DFT results

1. Tl-1212 TlSr2CaCu2O7, r2SCAN-relaxed structure: HSE06 + Boltzmann transport with a constant mean free path (remark: not checked against measurements) transverse orbital magnetoresistance Δρ/ρ (averaged over three axes, with field times mean free path at 100 T nm) 0.93 %, transverse orbital magnetoresistance Δρ/ρ (averaged over three axes, with field times mean free path at 1000 T nm) 39 %, longitudinal orbital magnetoresistance Δρ/ρ (averaged over three axes, with field times mean free path at 100 T nm) 0.63 %, longitudinal orbital magnetoresistance Δρ/ρ (averaged over three axes, with field times mean free path at 1000 T nm) 22 %
2. orthorhombic LuTe3 (No. 63), r²SCAN geometry, a < c < b setting: r2SCAN + spin-orbit coupling + Boltzmann transport with a constant mean free path (remark: not checked against measurements; without dispersion, so weakly bound layers or chains may lie too far apart) transverse orbital magnetoresistance Δρ/ρ (averaged over three axes, with field times mean free path at 100 T nm) 1.1 %, transverse orbital magnetoresistance Δρ/ρ (averaged over three axes, with field times mean free path at 1000 T nm) 71 %, longitudinal orbital magnetoresistance Δρ/ρ (averaged over three axes, with field times mean free path at 100 T nm) 0.54 %, longitudinal orbital magnetoresistance Δρ/ρ (averaged over three axes, with field times mean free path at 1000 T nm) 10 %